Simulation summary

* orthorhombic Y$_{2}$Rh$_{3}$Sn$_{5}$ [Cmc2$_{1}$], Sn-site Cd (site 2 of 5), x_Cd = 5%: MS-PBEl density of states within about 0.4 eV of the Fermi level 0.444 states/eV per atom
* triclinic Ir$_{2}$Rh$_{3}$ [P-1], neutral vacancy on the Ir sublattice (next to 5 Ir and 7 Rh), supercell size: 30 atoms: r²SCAN+SOC density of states within about 0.4 eV of the Fermi level 1.130 states/eV per atom
* orthorhombic Co$_{2}$Pd$_{2}$Ni$_{3}$(110) surface [Imm2], 10.4 Å thick film: r²SCAN+rVV10 net magnetic moment 1.00 μB per atom
* tetragonal AgAl(100) surface [P4/mmm], 12.8 Å thick film: r²SCAN+SOC work function 4.14 eV
* tetragonal Mg$_{2}$In$_{9}$Ga [P4/mmm]: DFT-HSE06 density of states within about 0.4 eV of the Fermi level 0.375 states/eV per atom
* Zr8Ge2C3N3 [P-3m1], neutral Ge-on-N antisite (site 2 of 2), 48-atom cell, from the pure elements: DFT-HSE06 (remark: doubtful: it includes the strain energy of another functional's geometry) formation energy 4.32 eV
* orthorhombic La$_{6}$ZnGa$_{5}$ [Immm]: DFT-PBEsol formation energy -0.51 eV per atom
* orthorhombic CoNiGe(110) surface [Pmc2$_{1}$], 10.0 Å thick film: DFT (LDA) (remark: doubtful: it includes the strain energy of another functional's geometry) surface energy 2.64 J/m²
* Y3AlC3 [Pmma], Sn substituting for Al, 1 in 4: DFT-HSE06 substitution energy -0.13 eV
* PtPd3 [I4/mmm], neutral C interstitial, 32-atom cell: DFT-r2SCAN largest shift of a host atom 0.094 Å
* tetragonal MgHf$_{2}$In$_{3}$ [P4/mmm]: DFT-r2SCAN density of states within about 0.2 eV of the Fermi level 0.415 states/eV per atom
* orthorhombic ZrTa$_{3}$C$_{4}$ [Pmmm]: DFT-r2SCAN lattice constant a 3.190 Å, lattice constant b 4.516 Å, lattice constant c 6.403 Å
* hexagonal Ag$_{3}$InGa$_{3}$ [P6$_{3}$/mmc]: PET-OMat-S (machine-learned potential) (remark: without LO-TO splitting) highest zone-center phonon frequency 185 cm⁻¹
* YSc5AlN7 [Cm], neutral Sc vacancy (site 4 of 5), 42-atom cell, from the pure elements: r²SCAN+D3(BJ)-ATM formation energy 10.18 eV
* monoclinic Ag$_{5}$Te$_{2}$Se [C2/c]: DFT-PBEsol lowest optical phonon at the zone centre (negative if imaginary) 10.66 cm⁻¹
* tetragonal Sr$_{8}$Pd$_{5}$Au [I-4]: PET-MAD-S 1.6 (machine-learned potential) bulk modulus 36 GPa
* Ba2Ag2SeTeF2 [P4mm]: DFT-r2SCAN lattice constant a 4.451 Å, lattice constant c 9.606 Å
* TiNb3CN3 [Pm-3m], neutral N vacancy, 32-atom cell: DFT-r2SCAN mean outward shift of the defect site's first shell of neighbours -0.070 Å, largest shift of a host atom 0.081 Å
* rhombohedral Ti$_{2}$PS$_{2}$ [R-3m], sheet, 1-layer-thick film: rVV10 density of states within about 0.2 eV of the Fermi level 0.507 states/eV per atom
* triclinic In$_{7}$GaPAs$_{7}$ [P1], neutral Ga-on-As antisite defect (site 4 of 7), 32-atom supercell, referenced to the pure elements: PET-OMAD-S+D3(BJ) (machine-learned potential) formation energy 1.81 eV
* tetragonal Sr$_{4}$Ca$_{4}$SiGe$_{3}$ [I4mm]: DFT-PBEsol formation energy -0.55 eV per atom
* hexagonal LiBa$_{2}$CuP$_{2}$ [P-6m2], Li-site Cd, 1-in-4 replacement: DFT-PBEsol substitution energy 0.72 eV
* monoclinic Pt$_{5}$PdAg$_{2}$ [C2/m], neutral vacancy on the Pt sublattice (next to 4 Pd and 8 Pt), 32-atom supercell, referenced to the pure elements: MACE-MPA-0 (machine-learned potential) formation energy 1.10 eV
* rhombohedral RbYTlInI$_{6}$ [R3]: DFT-PBEsol bulk modulus 12 GPa
* HfZrSnS$_{6}$, Sn-site Ti in a sheet, 1-in-4 replacement: HSEsol ionization potential 7.12 eV
* trigonal In$_{2}$Al$_{6}$AsSb$_{7}$ [P3m1], neutral vacancy on the Sb sublattice (site 5 of 7), supercell size: 48 atoms: rMS-RPBEl (remark: doubtful) net spin moment of the cell 1.001 μB, largest spin moment on one atom 0.071 μB
* tetragonal Ba$_{4}$NaAgLi$_{2}$Te$_{4}$F$_{4}$ [I-42m]: DFT-r2SCAN formation energy -2.48 eV per atom
* Zn3GaAlN4 [Cc], neutral Ga vacancy, 36-atom cell, from the pure elements: r²SCAN+rVV10 formation energy 6.43 eV
* B3 AlAs, Al-site P, 1-in-27 replacement: DFT-r2SCAN lattice constant a 5.684 Å, mean distance from the doped site to its 4 nearest neighbours 2.525 Å, change in volume per atom 0.325 %
* NiAs-type ScTe, Sc-site Bi, 1-in-18 replacement: DFT-r2SCAN substitution energy 3.88 eV
* InSn [P-6m2], (11-20) surface, 9.7 Å film: DFT-PBEsol (remark: doubtful) surface energy 0.52 J/m²
* orthorhombic Cu$_{2}$LaSbO$_{2}$SSe [Imm2]: B3PW91 (remark: doubtful: it includes the strain energy of another functional's geometry) energy of mixing from Cu2Sb2O2SSe and Cu2La2O2SSe in the P4mm structure -50.95 meV/atom